Calculated properties

When the (100) surface plane of Li2SrSnSe4 [I-42m, tetragonal] (10.5 Å film) is calculated with HSE06, the ionization potential is 6.81 eV.

We ran BLYP on the (010) surface plane of vanadyl molybdate (VMoO5) [Cm, monoclinic] (7.4 Å film) and found that its ionization potential is 4.99 eV.

When the (11-20) surface of KZnP [P63/mmc] (4.0 Å film) is calculated with PBEsol, the ionization potential is 3.17 eV.

We ran r²SCAN on the (100) surface of MgCdZn3Te5 [Imm2] (8.8 Å film) and found that its ionization potential is 5.54 eV.

We ran HSE06 on the (001) surface plane of RbCdGeAs2 [P-1, triclinic] (12.2 Å film) and found that its ionization potential is 4.44 eV.

When the (100) surface of CsPb2Cl5 [Immm] (4.3 Å film) is calculated with r²SCAN, the ionization potential is 6.49 eV.

When a neutral selenium-site vacancy (site 1 of 4) in a sheet of Mo3S2Se4 (27-atom cell) is calculated with HISS (remark: doubtful), the ionization potential is 5.94 eV.

When the (11-20) surface of RbZnP [P-6m2] (12.2 Å film) is calculated with PBEsol, the ionization potential is 3.54 eV.

We ran PBEsol on the (100) surface plane of SrV3O8 [C2/m, monoclinic] (4.3 Å film) and found that its ionization potential is 5.63 eV.

When the (100) surface of GdTe2 [P4/nmm] (4.4 Å film) is calculated with HSE06, the ionization potential is 5.81 eV.

We ran mBEEF on the (010) surface plane of Li2TlCl3 [Immm, orthorhombic] (5.1 Å film) and found that its ionization potential is 7.43 eV.

When a sheet of In2Sb4Te9 [Cm] (1 layer) is calculated with vdW-DF (remark: doubtful), the ionization potential is 5.09 eV.